Computed values

Crystal & Symmetry & Case & Functional & Remark & Result \\
\hline
rhombohedral CrB3 & R-3m, No. 166 & - & DFT-LDA & - & density of states within about 0.2 eV of the Fermi energy 0.188 states/eV per atom \\
tetragonal HgNa2SiSe4 & I-42m, No. 121 & - & HSE06 hybrid DFT & - & average volume per atom 24.4 Å³ per atom \\
tetragonal Na3H2At & I4/mmm, No. 139 & - & DFT (PBEsol) & without LO-TO splitting & top zone-centre optical mode 760 cm-1 \\
Y2ScPt6Pd3 & C2/m & - & WC & - & density of states within about 0.4 eV of the Fermi energy 0.698 states/eV per atom \\
tetragonal ordered Mg0.8Zn0.2O & I4/mmm, No. 139 & - & r2SCANh & - & computed energy gap 4.44 eV \\
tetragonal Zn2InPdBa & I4mm, No. 107 & - & r2SCAN meta-GGA & - & computed energy gap 0.00 eV \\
Au2Cu2SnSb & I4mm & -2% biaxial strain in the (001) plane & MACE-MPA-0 (machine-learned potential) & - & average volume per atom 18.8 Å³ per atom \\
Mg4ZnCdS6 & C2/m & at 5 GPa & DFT (PBEsol) & - & average volume per atom 16.6 Å³ per atom \\
orthorhombic Cu2SnS3 (dicopper tin trisulfide) & Imm2, No. 44 & +2% biaxial strain in the (001) plane & HSE06 hybrid DFT & doubtful & computed energy gap 0.55 eV \\
tetragonal Zn2AuMgSe4 & I-42m, No. 121 & +2.4% biaxial strain in the (001) plane & HSE06 hybrid DFT & without LO-TO splitting & top zone-centre optical mode 264 cm-1 \\
rhombohedral NaGeCl3 & R3c, No. 161 & +2.25% biaxial strain in the (0001) plane, other dimensions held & DFT (PBEsol) & - & E_strain 1.790 meV per atom; average in-plane stress (σxx + σyy)/2 (tensile > 0) 0.439 GPa \\
tetragonal Mo3Nb & P4/mmm, No. 123 & - & r2SCAN+rVV10 & - & density of states within about 0.2 eV of the Fermi energy 0.467 states/eV per atom; mean Fermi speed 7.681 10⁵ m/s \\
monoclinic Mo2W8NbTa & Cm, No. 8 & - & HSE12s+SOC & - & computed energy gap 0.00 eV \\
tetragonal Ga3AgRh2 & P4/mmm, No. 123 & - & DFT (PBEsol) & - & resistivity ρ at 300 K 31.6 μΩ·cm \\
cubic KTaF6 (potassium hexafluorotantalate) & Fm-3m, No. 225 & - & r2SCAN meta-GGA & doubtful & CBM effective mass 8.00 m_e \\
tetragonal Al4GaN2As3 & I-4m2, No. 119 & - & LC-ωPBE & - & average volume per atom 16.4 Å³ per atom \\